Calculated properties

We ran TASK on r²SCAN geometries on bulk ZnTe (F-43m) in which 1.56% of the zinc sites are occupied by gallium (impurity density 2.8×10²⁰ cm⁻³) (periodically repeated neutral impurity, at the pure host's r2SCAN+rVV10 lattice constants, SOC not included) (remark: not checked against measurements; one dopant per cell can't show mixed charge states) and found that its number of free carriers per dopant atom in the host bands is 0.00.
When rutile GeO2 (P42/mnm) with Ce on 4.17% of the Ge sites (1.5×10²¹ cm⁻³) (periodic array of neutral dopants, at the undoped r2SCAN lattice, site symmetry mmm, no spin-orbit coupling) is calculated with r2SCAN (remark: not checked against measurements; another form is close in energy, and other methods may prefer it), the number of free carriers per dopant atom in the host bands is 0.00.